First-principles data

LiMnF3 (P1) was studied in DFT (r2SCAN), where its calculated VBM–CBM gap equals 3.56 eV.
Co3LiO4 (No. 31) was studied in DFT (r2SCAN), where its density equals 4.68 g cm⁻³, its energy relative to competing phases equals 109 meV/atom, its energy of cohesion equals 4.75 eV per atom and its density of states at the Fermi energy equals 0.55 per eV per atom.
Within r2SCAN, harmonic, Au2C4Cs2N4Pt (No. 12) is found to have a r2SCAN frequency of the lowest optical mode at Γ (negative values denote imaginary frequencies) of 17 cm^-1, a r2SCAN maximum zone-center phonon frequency without the nonanalytic correction of 2209 cm^-1, a r2SCAN frequency of the softest cell-doubling mode (imaginary shown as negative) of -24 cm^-1, a r2SCAN most negative phonon frequency (0 if no imaginary modes) of -24 cm^-1 and an upper limit of the r2SCAN phonon spectrum of 2211 cm^-1.
Ni4Si2Y (No. 136) was studied in DFT (r2SCAN), where its magnetic moment equals 0.00 Bohr magnetons per atom.
Li4Sm3Ge4 (Immm) was studied in DFT (PBE) (remark: 4f moments left out), where its magnetic moment equals 0.00 Bohr magnetons per atom.
AlNiZr (No. 189) was studied in DFT (r2SCAN), where its ΔHf equals -0.68 eV per atom.
nickel ferrite (NiFe2O4) (No. 2) (transition: Néel) was studied in r2SCAN linear response, where its mean-field Néel temperature T_N from linear-response theory equals 1014 K.
Within DFT (PBE), KLi5O3 (No. 51) is found to have a calculated minimum direct energy gap of 2.32 eV.
Within DFT (r2SCAN), GaO6RuSr2 (No. 124) is found to have a ΔHf of -2.27 eV per atom.
Within DD-r2SCANH with spin-orbit coupling, TiGe2O6 (Pnnm) is found to have a calculated VBM–CBM gap of 3.70 eV.
ordered Rb0.5K0.5BrF2 (No. 123) was studied in DFT (r2SCAN), where its magnetic moment equals 0.00 Bohr magnetons per atom.
Within DFT (r2SCAN), MnOsIr3 (Cm) is found to have a ΔHf of -0.12 eV per atom.
Cs2ScTaTe6 (Fm-3m) was studied in DFT (r2SCAN), where its ΔHf equals -0.80 eV per atom.
F7KTi2 (No. 10) was studied in r2SCAN+U, where its current spin polarization P (maximized over direction) equals 0.0 %, its maximum altermagnetic spin splitting equals 0.00 eV and its average altermagnetic spin splitting equals 0.000 eV.
ordered MgSn0.5Si0.5P2 (No. 82) was studied in HSE06 with spin-orbit coupling, where its calculated VBM–CBM gap equals 2.32 eV.
MnTcO3 (R-3) was studied in r2SCAN+U+rVV10, where its largest local moment equals 4.04 μB, its μ0M equals 0.42 T and its E(lowest non-FM order) − E(FM) equals -184.5 meV per magnetic atom.
BeB12C2 (R-3m) was studied in DFT (r2SCAN), where its Fermi-level density of states projected onto boron p orbitals equals 0.095 per eV per atom of any kind.
Within DFT (PBE), AgBi2Li5 (No. 115) is found to have a density of 5.97 g cm⁻³, an energy relative to competing phases of 2 meV/atom, an energy of cohesion of 2.41 eV per atom and a density of states at the Fermi energy of 0.004 per eV per atom.
Within DFT (r2SCAN), Hf4MgS5 (No. 194) is found to have a bulk modulus K of 140 GPa.
Na2Ti(BO3)2 (R-3m) was studied in hybrid DFT (HSE06), where its calculated minimum direct energy gap equals 3.70 eV.
As2Li9Sb (No. 71) was studied in hybrid DFT (HSE06), where its ΔHf equals -0.75 eV per atom.
Cs5MnO4 (No. 2) was studied in DFT (r2SCAN), where its ΔHf equals -1.44 eV per atom.
Within DFT (r2SCAN), ordered Hf0.5Zr0.5O2 (No. 4) is found to have a density of 7.92 g cm⁻³, an energy relative to competing phases of 0 meV/atom and an energy of cohesion of 7.67 eV per atom.
Within r2SCAN+U, chromium antimonate (CrSbO4) (No. 109) is found to have an energy of the FM state above the lowest magnetic order (collinear or noncollinear) of 9 meV per magnetic atom.